orthorhombic HgO$_6$V$_2$ (space group Pbca)
functional: r2SCAN+rVV10
shear modulus: 49 GPa
Young's modulus: 129 GPa

RuGe20Te2 (space group P-3m1)
functional: r2SCAN+rVV10
density: 5.67 g/cm³
energy above competing phases: 41 meV/atom
cohesive energy: 4.05 eV/atom

tetragonal P$_2$Ru$_2$Sr (space group I4/mmm), (001) slab, slab: large
functional: RPBE
adsorption energy of H by RPBE: 0.25 eV

RuTeSe (space group P213)
functional: the study of doping limits (r2SCAN+rVV10, against HSE06's band edges)
p-type doping limit above the valence-band top: -0.27 eV
n-type doping limit below the conduction-band bottom: -1.25 eV

orthorhombic GeNbRu (space group Pnma), V$_\text{Ru}^{0}$ defect, Ru-rich regime
functional: DFT (r2SCAN)
formation energy: 1.18 eV

TiWO5 (space group C2/m)
functional: r2SCAN+rVV10
shear modulus: 65 GPa
Young's modulus: 158 GPa

B4As2O9 (space group P3)
functional: DFT (r2SCAN)
net magnetic moment: 0.00 μB per atom

monoclinic CeO$_3$Rb$_2$ (space group C2/m)
functional: DFT (r2SCAN)
bulk modulus: 65 GPa